Computed values

rev-vdW-DF2 run on OOH/Ir(111) (methylcyclopentadienyl precoverage 1.9 nm⁻²), cell cross-section 1.61 nm^2 (remark: an adsorbed state may be short-lived) finished: minimum adsorbate–surface O–Ir distance = 1.99 Å, O–O bond length in the adsorbate = 1.47 Å, O–H bond distance in the adsorbate = 1.00 Å